Simulation summary

r2SCAN molecular dynamics run on fluorinated monoclinic HfO2(001) with 7.6 bridging F per nm², recoil ejection of O from the surface, 16.74 eV recoil of an O lying 0.21 Å below the topmost atom (2 O-Hf bonds to the surface) at 50° to the outward normal, random open azimuth, 1.06 nm² supercell, 0 K, one trajectory finished: height gained by the oxygen atom after 5.84 fs = 0.52 Å, height gained by the oxygen atom after 12.24 fs = 1.03 Å, height gained by the oxygen atom after 20.28 fs = 1.52 Å, height gained by the oxygen atom after 32.16 fs = 2.03 Å, height gained by the oxygen atom after 47.57 fs = 2.53 Å, height gained by the oxygen atom after 63.66 fs = 3.01 Å
r2SCAN molecular dynamics run on bare amorphous Al2O3, recoil ejection of O from the surface, kick along the outward normal to the O atom, which has 3 O-Al bonds to the surface and lies 0.71 Å below the highest atom, 1.11 nm² cell at 0 K, one trajectory after a recoil of 12.44 eV (remark: a learned potential made the glass) finished: height gained by the oxygen atom after 4.48 fs = 0.54 Å, height gained by the oxygen atom after 9.44 fs = 1.07 Å, height gained by the oxygen atom after 14.34 fs = 1.51 Å, height gained by the oxygen atom after 21.62 fs = 2.02 Å, height gained by the oxygen atom after 30.29 fs = 2.53 Å, height gained by the oxygen atom after 40.03 fs = 3.02 Å